Boltzmann equation in r²SCAN+rVV10 run on stannite CuZn2InSe4 finished: off-diagonal share of the lattice thermal conductivity at 300 K from r2SCAN Boltzmann transport = 1.80 %, r2SCAN Boltzmann-transport lattice thermal conductivity anisotropy (highest/lowest direction) at 300 K = 1.00, lowest directional κL at 300 K (r2SCAN, phonon BTE) = 8.77 W/m·K, mean relative phonon linewidth at 300 K (dispersion-corrected r2SCAN) = 1.9 %, average lattice thermal conductivity at 300 K from the Boltzmann transport equation with r2SCAN = 8.78 W/m·K
Boltzmann equation in r²SCAN+rVV10 run on MgGa2SiN4 [I-42m] finished: off-diagonal share of the lattice thermal conductivity at 300 K from r2SCAN Boltzmann transport = 0.15 %, r2SCAN Boltzmann-transport lattice thermal conductivity anisotropy (highest/lowest direction) at 300 K = 1.11, lowest directional κL at 300 K (r2SCAN, phonon BTE) = 83.22 W/m·K, average phonon broadening relative to mode frequency at 300 K from the BTE with the r2SCAN functional = 0.36 %, average lattice thermal conductivity at 300 K from the Boltzmann transport equation with r2SCAN = 89.11 W/m·K, average lattice thermal conductivity at 300 K for a grain size of 20 nm (r2SCAN+rVV10) = 11.61 W/m·K